amorphous indium-gallium oxide (1:1 In:Ga), Ga atom (bonded to 4 O; 2.38 Å from the defect) at interstitial H (charge +1; as a hydroxyl; nearest metals Ga at 2.4 Å, Ga at 2.4 Å, In at 2.8 Å, In at 2.9 Å and Ga at 3.0 Å)
functional: LAK on r2SCAN geometries
remark: such values missed their lab check; a learned potential made the glass; includes a lasting rearrangement of the glass
⁷¹Ga QCC (C_Q): 22.0 MHz